Task: estimate the r²SCAN+rVV10//rev-vdW-DF2 result for NH$_{3}$ on Ru(10$\bar{1}$5) precovered with C7H11 (2,4-dimethylpentadienyl) at 1.2 per nm² (1.69 nm² cell, dmpd: 2,4-dimethylpentadienyl) (remark: the same calculation in rev-vdW-DF2 missed its lab check on clean surfaces; the clean surface's cell may differ in width).
Answer: change in adsorbate binding energy from the clean surface (positive = weakened, negative = strengthened) 0.14 eV

Q: What does rev-vdW-DF2 give for MoBr4 adsorbed on Mo(110) precovered with 10.7 NH per nm² (1.12 nm² cell) (remark: this method missed its lab check on clean surfaces; an adsorbed state may be short-lived; it may split as it lands; the clean surface was searched harder than the layer)?
A: The change in adsorbate binding energy from the clean surface (positive = weakened, negative = strengthened) is 3.22 eV.